reaction Ru(Me-amd)(CO)* → Ru(CO)* + Me-amd* on Ru(0001) precovered with 9.8 O per nm², 1.02 nm² cell, Me-amd: N,N'-dimethylacetamidinate
functional: r²SCAN+rVV10//rev-vdW-DF2
remark: the same calculation in rev-vdW-DF2 missed its lab check on clean surfaces' barriers; DFT didn't follow the whole path; it binds differently on the clean surface
ΔΔE_TS (covered − clean, each vs. gas phase): 2.02 eV

elementary step Rh(CH<sub>2</sub>CHCH<sub>2</sub>)<sub>3</sub>* + O* ⟶ Rh(CH<sub>2</sub>CHCH<sub>2</sub>)<sub>2</sub>(CH<sub>2</sub>CHCH)* + OH* on O-precovered Rh(111) at 10.2 O per nm², surface cell area 1.57 nm²
functional: RPBE//rev-vdW-DF2
remark: the clean surface's cell may differ in width; it binds differently on the clean surface
ΔΔE_TS (covered − clean, each vs. gas phase): 2.15 eV

bond-breaking step SiH<sub>4</sub>* → SiH<sub>3</sub>* + H* on silicon-precovered molybdenum (110), 10.7 Si nm⁻², surface cell area 1.12 nm²
functional: r²SCAN+rVV10//rev-vdW-DF2
remark: the same calculation in rev-vdW-DF2 missed its lab check on clean surfaces' barriers; it binds differently on the clean surface; the clean surface's value is doubtful
ΔΔE_TS (covered − clean, each vs. gas phase): 2.74 eV